(CH3)2NNH2* dissociation into N(CH3)2* and NH2* on Ru(0001) with 2.9 preadsorbed PF3 per nm², in-plane cell area 1.02 nm²
functional: harmonic transition-state theory on RPBE//rev-vdW-DF2
remark: any barrier to entering the layer is left out; may be too fast, as any rise to the separated fragments isn't counted
log10 of the reactive sticking coefficient at 300 °C, neglecting site blocking by the layer: -4.1

dissociation of adsorbed N2H4 into adsorbed NH2NH and H on I-precovered Mo(321) (6.3 I atoms per nm²), in-plane cell area 1.11 nm²
functional: harmonic transition-state theory on RPBE//rev-vdW-DF2
remark: the barrier may be too high, as the path starts above the reactants' lowest state; any barrier to entering the layer is left out
log10 of the reactive sticking coefficient at 300 °C, neglecting site blocking by the layer: -7.1